DFT results

PBEsol predicts that InAu2Sb3 [Imm2] has a theoretical band gap of 0.00 eV.

r2SCAN predicts that monoclinic Mo$_{6}$WTa$_{2}$ [C2/m] has a lattice constant a of 13.14 Å, a lattice constant b of 4.490 Å, a lattice constant c of 5.280 Å, a density of 12.84 g/cm³, a mean distance to the nearest neighbour of 2.736 Å and a β of the conventional cell of 111.4 °.

DD-r²SCANH predicts that rhombohedral FeKF$_{6}$ [R$\bar{3}$] (on the lattice of KOsF6) has a theoretical band gap of 5.15 eV.

PET-OMat-S (machine-learned potential) gives monoclinic Pt$_{3}$Pd$_{3}$Ge$_{8}$ [Pm] (Pm order with 50% unlike pairs) an energy of formation of -0.35 eV/atom.

TASK gives hexagonal MoTa$_{2}$Se$_{4}$Te$_{2}$ [P$\bar{6}$m2] a density of states within about 0.2 eV of the Fermi level of 0.603 states/eV per atom.

r2SCAN predicts that BaPt2BiSb [P21/m] has an energy of formation of -0.81 eV/atom.

PET-OMAD-S (machine-learned potential) predicts that MgHg2Be2Se5 [I-4m2] has an energy of formation of -0.58 eV/atom.

r2SCAN predicts that trigonal In$_{5}$Au$_{3}$Ni$_{3}$Pd [P3m1] has a density of states within about 0.4 eV of the Fermi level of 0.463 states/eV per atom.

PET-OMat-S (machine-learned potential) gives NaCaTlSn [F-43m] an energy of formation of -0.38 eV/atom.

r²SCAN+rVV10 predicts that cubic MoFeSr$_{2}$Se$_{6}$ [Fm$\bar{3}$m] has a net moment of 0.58 μB/atom.

PET-OMat-S (machine-learned potential) predicts that orthorhombic AlNi$_{6}$Ti [Pmm2] (remark: without LO-TO splitting) has a top optical phonon of 327 cm-1.

r²SCAN+rVV10 predicts that orthorhombic Mg$_{2}$PbCdO$_{4}$ [Pmm2] has a mean electron mass of 0.48 m_e.

PBEsol predicts that SrSnSe2 [Pmc21] has a bulk modulus of 38 GPa.

r2SCAN gives tetragonal GaCuSr$_{2}$O$_{3}$S [P4/nmm] (+5.4% shear strain between [001] and [110]) a hole mass (harmonic mean over directions) of 1.087 m_e, an energy relative to the unstrained cell of 7.963 meV/atom and a shear stress of 3.261 GPa.

r²SCAN+rVV10 predicts that monoclinic Au$_{2}$Ag$_{4}$Pd$_{3}$Mn$_{2}$ [C2/m] (no spin) has a density of states within about 0.4 eV of the Fermi level of 1.342 states/eV per atom.

PBEsol predicts that tetragonal Fe$_{4}$Pd$_{3}$Pt [I4/mmm] (spins alternating (001) planes) has a lattice constant a of 3.815 Å, a lattice constant c of 14.52 Å, a density of 11.60 g/cm³ and a mean distance to the nearest neighbour of 2.632 Å.

r2SCAN predicts that tetragonal Fe$_{2}$Ca$_{3}$O$_{4}$Cl$_{2}$ [I4/mmm] has an energy of formation of -2.39 eV/atom.

AM05 predicts that orthorhombic V$_{2}$TiHfN$_{4}$ [Pmm2] (+1.6% uniaxial strain along [001]) has a density of states within about 0.2 eV of the Fermi level of 0.617 states/eV per atom.

PBEsol+D3 gives monoclinic Al$_{2}$Ge$_{2}$O$_{7}$ [C2/c] (remark: doubtful: it includes the strain energy of another functional's geometry) an energy of formation of -2.25 eV/atom.

HSE06 predicts that orthorhombic CdPbSe$_{2}$ [Pmc2$_{1}$] has a theoretical band gap of 2.03 eV.

optPBE-vdW predicts that trigonal SnCdPb$_{2}$Se$_{4}$ [P3m1] has a hole mass (harmonic mean over directions) of 0.586 m_e.

SCAN+rVV10 predicts that orthorhombic MoGeO$_{4}$ [Pmmm] has a density of states within about 0.4 eV of the Fermi level of 0.263 states/eV per atom, a spin polarisation near the Fermi level of 44.73 % and a largest spin moment on one atom of 1.521 μB.

rVV10 gives monoclinic SnReTeS$_{2}$Se [Cm] a volume of 24.9 Å³/atom.

r2SCAN predicts that In2GaAl2BAs6 [P1] (P1 order with 60% unlike pairs) has a mean electron mass of 0.08 m_e.